compound & symmetry & functional & result & experimental value \\
\hline
Mn3BiSb2 & R-3m & r2SCAN meta-GGA & density 7.47 g/cm³; energy above competing phases 30 meV/atom; cohesive energy 2.98 eV/atom; states at Fermi level 0.36 per eV per atom & - \\
MnNi4Sb & F-43m & r2SCAN meta-GGA & density 8.92 g/cm³; cohesive energy 4.11 eV/atom; states at Fermi level 0.788 per eV per atom & - \\
CsK2Pd2H3 & I4/mmm & r2SCAN meta-GGA & density 3.96 g/cm³; energy above competing phases 61 meV/atom; cohesive energy 2.45 eV/atom & - \\
NaGaH4 & I-42m & r2SCAN meta-GGA & density 2.10 g/cm³; energy above competing phases -30 meV/atom; cohesive energy 2.37 eV/atom & - \\
LiSrAlSb2 & P2/m & DFT (PBE) & density 4.28 g/cm³; energy above competing phases -10 meV/atom; cohesive energy 3.07 eV/atom & - \\
La2NiVO6 & P21/c & r2SCAN+U & density 6.72 g/cm³; energy above competing phases 1 meV/atom & - \\
PbHg2Cl6 & P-31m & r2SCAN+rVV10 & density 5.49 g/cm³; energy above competing phases 50 meV/atom; cohesive energy 2.39 eV/atom & - \\
GdMgNiSn & F-43m & DFT (PBE) & density 7.52 g/cm³; energy above competing phases 225 meV/atom; cohesive energy 3.57 eV/atom; states at Fermi level 0.55 per eV per atom & - \\
FeTi2MoO7 & P-1 & r2SCAN+U & density 4.96 g/cm³; energy above competing phases 59 meV/atom & - \\
Hg2AuTe2F & P2_1 & r2SCAN+D4 & density 9.28 g/cm³; energy above competing phases 33 meV/atom & - \\
C20Sb3O2F5 & P1 & r2SCAN+rVV10 & density 3.07 g/cm³; energy above competing phases 41 meV/atom; cohesive energy 6.44 eV/atom & - \\
SmSI & R-3m & rev-vdW-DF2 & density 5.26 g/cm³; energy above competing phases 6 meV/atom & density 5.27 g/cm³ (rhombohedral, X-ray density) \\
ZrIrSi & Pnma & r2SCAN meta-GGA & density 10.75 g/cm³; cohesive energy 7.03 eV/atom; states at Fermi level 0.56 per eV per atom & - \\
SrZn2N2 & P-3m1 & r2SCAN meta-GGA & density 6.10 g/cm³; energy above competing phases -5 meV/atom; cohesive energy 3.29 eV/atom & - \\
Rh3Al & Pm-3m & r2SCAN meta-GGA & density 10.19 g/cm³; energy above competing phases 108 meV/atom; cohesive energy 5.45 eV/atom; states at Fermi level 0.87 per eV per atom & Rh3Al (phase not stated): density 10.089 g/cm³ (X-ray) \\
RbNbS2 & P6_3/mmc & DFT (PBE) & density 4.69 g/cm³; energy above competing phases 70 meV/atom; cohesive energy 4.60 eV/atom & - \\
Lu2O2Te & I4/mmm & r2SCAN meta-GGA & density 9.36 g/cm³; energy above competing phases -60 meV/atom; cohesive energy 6.48 eV/atom & - \\
Pb2Mn2CrO9 & P-1 & r2SCAN+U & density 6.51 g/cm³; energy above competing phases -6 meV/atom & - \\
LuFeO3 & Cmcm & r2SCAN+U & density 8.65 g/cm³; energy above competing phases 62 meV/atom & LuFeO3 (Pnma): density 8.46 g/cm³ (single crystal, X-ray density, X-ray diffraction) \\
BiMnVO5 & P-1 & r2SCAN+rVV10 & density 6.02 g/cm³; energy above competing phases 5 meV/atom; cohesive energy 5.29 eV/atom & - \\
MnPCl8 & P4_2/n & DFT (PBE) & density 1.59 g/cm³; energy above competing phases 16 meV/atom; cohesive energy 2.67 eV/atom & - \\
CuMg2Mn3O8 & Cm & r2SCAN meta-GGA & density 4.68 g/cm³; cohesive energy 5.01 eV/atom & - \\
BaPrNi2O6 & R-3 & r2SCAN meta-GGA & density 6.81 g/cm³; energy above competing phases 39 meV/atom & - \\
lead(IV) chloride & Pmmn & DFT (PBE) & density 3.67 g/cm³; energy above competing phases 22 meV/atom; cohesive energy 2.44 eV/atom & - \\